First-principles data

Within RPA@PBEsol, RuSi2 in P4/mmm, #123 (remark: doubtful: it includes the strain energy of another functional's geometry) is found to have a formation energy of -0.36 eV per atom. In the lab, RuSi2 (phase not stated) shows a formation enthalpy of -16 kcal/mol (298 K). Within DFT-PBEsol, TaNb4Mo in Cmmm is found to have a density of states within about 0.2 eV of the Fermi level of 1.180 states/eV per atom. ZrVAl2 in P4/mmm, #123 (on the lattice of TiVAl2) was studied in DFT-r2SCAN, where its resistivity times mean free path, ρλ (in the basal plane) equals 11.11 10⁻¹⁶ Ω m² and its resistivity times mean free path, ρλ (along c) equals 10.13 10⁻¹⁶ Ω m². Within DFT-r2SCAN, Li3CoO4 in Cmmm, #65 (remark: not the ground state) is found to have a net magnetic moment of 0.25 μB per atom.